DFT results

r2SCAN+rVV10 gives MoO2Cl2 on the clean TiO2-terminated tetragonal SrTiO3(001) surface (molecularly adsorbed at 0.83 per nm²) (remark: the real surface's reconstruction is left out; at best metastable, as a reacted form is lower in r2SCAN+rVV10) a shortest bond from adsorbate Cl to surface Ti of 2.43 Å, a shortest bond from adsorbate O to surface Ti of 2.00 Å, a shortest bond from adsorbate Mo to surface O of 1.86 Å, a largest change in Mo-Cl bond length on adsorption of 0.330 Å and a largest change in Mo-O bond length on adsorption of 0.098 Å.